1. MnCo4Ge6 (I-42m, no. 121), dilute As solute: r²SCAN solution energy of As relative to its pure element 0.13 eV, E_sol(As) at the solubility limit 0.44 eV, volume change per As solute atom 0.8 Å^3, solution enthalpy difference (at saturation minus from the element) 0.31 eV
2. Zr2GeN (P63/mmc, no. 194), dilute As solute: r²SCAN solution energy of As relative to its pure element -0.74 eV, E_sol(As) at the solubility limit 0.47 eV, volume change per As solute atom -1.8 Å^3
3. tetragonal WSi2 (I4/mmm), dilute As solute: r²SCAN solution energy of As relative to its pure element 0.84 eV, E_sol(As) at the solubility limit 0.96 eV, volume change per As solute atom 2.9 Å^3
4. MnP-type PdSi, dilute As solute: r²SCAN solution energy of As relative to its pure element 0.66 eV, E_sol(As) at the solubility limit 0.91 eV, volume change per As solute atom 3.7 Å^3, solution enthalpy difference (at saturation minus from the element) 0.25 eV
5. TiFeGe2 (Pbam), dilute As solute: r²SCAN solution energy of As relative to its pure element -0.32 eV, E_sol(As) at the solubility limit 0.36 eV, volume change per As solute atom 0.6 Å^3
6. FeIr2 (Immm, no. 71), dilute As solute: r²SCAN solution energy of As relative to its pure element 0.58 eV, E_sol(As) at the solubility limit 1.40 eV, volume change per As solute atom 1.3 Å^3
7. Ta3AlC (Cmcm, no. 63), dilute As solute: r²SCAN solution energy of As relative to its pure element -0.77 eV, E_sol(As) at the solubility limit 0.27 eV, volume change per As solute atom -1.3 Å^3
8. FeCo4 (I4/m, no. 87), dilute As solute: r²SCAN solution energy of As relative to its pure element 0.28 eV, E_sol(As) at the solubility limit 0.69 eV, volume change per As solute atom 2.1 Å^3